{"formula": "CuAl2", "sg": "I4/mcm", "case": "randomly placed Zn atoms on Al sites, 24.8 per 100 lattice sites, or 37% of the Al sites", "xc": "r2SCAN on PBEsol geometries", "estimated relative weight of Cu states in the Fermi-level PDOS [%]": 49, "estimated relative weight of Al states in the Fermi-level PDOS [%]": 26, "estimated relative weight of Zn states in the Fermi-level PDOS [%]": 25}
{"formula": "α-quartz silica", "case": "Mg–Ga defect pair (Mg_Si–Ga_Si), charge 0, spin 1/2, about C1 symmetry, nucleus: O with 1 O at 1.33 Å and 1 Si at 1.72 Å, 1.33 Å from the atom with the most spin", "xc": "PBEsol on HSE06 geometries", "isotropic ¹⁷O hyperfine constant A_iso [MHz]": -12.4, "axial component of the ¹⁷O hyperfine tensor, (A∥ − A_iso)/2 [MHz]": -59.7, "¹⁷O quadrupole coupling constant [MHz]": -12.7, "N↑ − N↓ in the atom's Voronoi cell [electrons]": 0.340}
{"formula": "theta-alumina", "case": "Mg–Mg defect pair (Mg_Al–Mg_Al), charge +1, spin 3/2, on the Al site with 4 O at a mean 1.77 Å and the Al site with 6 O at a mean 1.93 Å, about C1 symmetry, nucleus: Al with 6 O at 1.88 to 1.93 Å, 1.88 Å from the atom with the most spin", "xc": "DD-PBE0 on HSE06 geometries", "remark": "the isotropic part lacks core polarization", "isotropic hyperfine parameter a for ²⁷Al [MHz]": -6.90, "²⁷Al anisotropic hyperfine constant b (A∥ = a + 2b) [MHz]": 0.47}
{"formula": "InGaZnO4", "sg": "P2/m", "case": "N on O's site next to Sn on Ga's site, with its cations ordered, on the O site with 2 Ga + 2 Zn neighbours at a mean 2.03 Å, net spin 1 μB at charge +3 and 0 μB at charge +2", "xc": "HISS", "remark": "one charge is never the lowest (negative U); the pair isn't bound at some charges; such values missed their lab check", "vertical emission energy for radiative electron capture at charge state +3 [eV]": 1.27, "vertical valence-band-to-defect transition energy, initial charge +3 [eV]": 2.77}
{"formula": "bare molybdenum (110) substrate", "case": "band of the C-C stretch of CH2 bonded to C and two Mo (mixed with the wag of CH2 bonded to C and two Mo; one mode per cell) at the reacting site after the step Et* → CH2=CH2* + H* (earlier: Et is adsorbed alone), lateral cell size 1.1 nm²", "xc": "r2SCAN+rVV10", "remark": "not checked against measurements; the product may have lower forms", "integrated IR absorption intensity per cell, polarised along the surface normal [km/mol]": 0.5}
{"formula": "the aqueous oxidation of the Si-Si bond of SiF2-Si on an edge of a ten-atom cage cut from silicon and capped with H, as on a (100) face (a cluster model of silicon) by H2O2 with HF", "case": "3 further explicit waters, etchant at 1 mol/L, its parts already together, multistep oxidation", "xc": "ωB97M-V/SMD//B3LYP-D4", "remark": "this method missed its lab check", "ΔG(separated reactants → reactant complex) at 25 °C [kJ mol⁻¹]": 26.8, "ΔG of the adduct intermediate with respect to the separate reactants at 25 °C [kJ mol⁻¹]": 39.4, "ΔG(25 °C) for separated reactants → TS2 (Si–Si and O–O cleavage with Si–O formation and H transfer) [kJ mol⁻¹]": 58.6, "G_rel of the product complex (25 °C, reference: infinitely separated reactants) [kJ mol⁻¹]": -515.9}
{"formula": "[WOF(OH)3]- (solvent: water)", "case": "distorted trigonal bipyramidal, doublet", "xc": "ωB97M-V/SMD//B3LYP-D4 with no outer waters", "W–F Wiberg BO": 0.53, "Wiberg bond index (WBI) of the W–oxo bond": 1.67, "WBI(W–OH)": 0.70}
{"formula": "a-InGaO (In:Ga = 1:1)", "case": "Ga atom (bonded to 4 O at 1.82 to 1.91 Å) (the 3rd highest in coupling of 3 such), quenched, defect-free, sample ID 6", "xc": "LAK on r2SCAN geometries", "remark": "such values missed their lab check; a learned potential made the glass", "⁷¹Ga QCC (C_Q) [MHz]": -11.9}
{"formula": "a bilayer of PtSSe (Se-Pt-S from the bottom) on H-MoTe2 midway between AbA BaC and AbA CbA stacking", "case": "sites lettered from the bottom, anions in capitals, strained to a common lattice", "xc": "DFT-LDA", "remark": "not checked against measurements", "E − E(AbA BaC) [meV per unit cell]": 35.12, "interlayer spacing d (between the facing atomic planes) [Å]": 3.291, "ΔV (top vacuum − bottom vacuum) [mV]": -823.8}
{"formula": "Pt(CH3)2(CO)2···Al(CH3)2Cl product complex formed by gas-phase ligand exchange between Pt(CH3)Cl(CO)2 and Al(CH3)3", "case": "2S+1 = 1", "xc": "PBE0-D3(BJ)//ωB97X-D3(BJ)", "remark": "not checked against measurements", "ΔH_298 with respect to the isolated reactants [kJ mol⁻¹]": -120.1}
{"formula": "polar orthorhombic (Pca21) Hf0.5Zr0.5O2 with Ge on 6.25% of the cation sites and Ti on 6.25% of the cation sites", "case": "stress-free, single Hf14Zr14Ge2Ti2O64 special quasirandom structure, collective polarization reversal through the Pbcm intermediate with oxygen crossing the cation planes", "xc": "r2SCAN+rVV10", "V‡ per cation site [Å³]": 32.09, "calculated bandgap (at the transition state) [eV]": 3.56}
{"formula": "a-InZnO (In:Zn = 1:1)", "case": "In atom (neighbours O at 2.07, 2.11, 2.17 and 2.22 Å; H at 1.88 Å; nearest metal Zn at 3.01 Å; 1.88 Å from the defect) at interstitial H (charge -1; as H on metal; nearest metals In at 1.9 Å, Zn at 2.0 Å, In at 2.2 Å, In at 3.0 Å and In at 3.4 Å)", "xc": "LAK on r2SCAN geometries", "remark": "such values missed their lab check, which had only other elements; a learned potential made the glass; usually not the lowest form at this charge; includes a lasting rearrangement of the glass", "quadrupole coupling constant C_Q of ¹¹⁵In [MHz]": 241, "asymmetry ηQ of the quadrupole coupling tensor": 0.46}
{"formula": "L10 TiAl(101) / 7.2 O atoms per nm² / L10 TiAl(101) junction", "case": "sequence from the lowest layer up, close-packed rows parallel, top and bottom leads aligned", "xc": "r2SCAN meta-GGA", "remark": "an idealized interface", "average net charge of the interlayer's oxygen atoms from Bader partitioning [e]": -1.61, "d_min(O-Al) [Å]": 1.84, "d_min(O-Ti) [Å]": 2.02}
{"formula": "Al1 Lu1 Si1", "sg": "Cmcm, orthorhombic", "case": "single-crystalline, (001) top surface, in-plane current with I ⟂ [100], specularity parameter p = 0 at all surfaces", "xc": "r2SCAN + a Boltzmann size-effect model", "remark": "not checked against measurements; its bulk resistivity comes from a calculation that missed its lab check", "electrical resistivity at T = 295 K for a square cross-section interconnect line with 5 nm width [μΩ·cm]": 98.6, "electrical resistivity at T = 295 K for a square cross-section interconnect line with 10 nm width [μΩ·cm]": 61.5, "electrical resistivity at T = 295 K for a square cross-section interconnect line with 20 nm width [μΩ·cm]": 42.8}
{"formula": "monoclinic zirconia", "case": "La–Hf defect pair (La_Zr–Hf_Zr), charge 0, spin 1/2, about C1 symmetry, nucleus: Hf with 7 O at 2.02 to 2.50 Å, part of the defect, 2.04 Å from the atom with the most spin", "xc": "DD-PBE0 on HSE06 geometries", "remark": "a lower, rearranged state exists", "N↑ − N↓ in the atom's Voronoi cell [electrons]": -0.014}
{"formula": "amorphous Ga-Zn oxide (Ga:Zn = 1:2)", "case": "Zn atom (bonded to 4 O; 3.44 Å from the defect) at interstitial H (charge +1; as a hydroxyl; nearest metals Ga at 2.4 Å, Zn at 2.5 Å, Zn at 2.6 Å, Zn at 2.8 Å and Ga at 2.9 Å)", "xc": "r2SCAN meta-GGA", "remark": "not checked against measurements; a learned potential made the glass; includes a lasting rearrangement of the glass; without the cell's charged background, about 0.2 eV higher per unit of positive charge; with the core hole its sign may differ", "Zn 1s binding energy shift without final-state effects, relative to the Zn average in the defect-free film [eV]": 0.10, "initial-state ΔBE(Zn 1s) vs. the same atom without the defect [eV]": -0.20}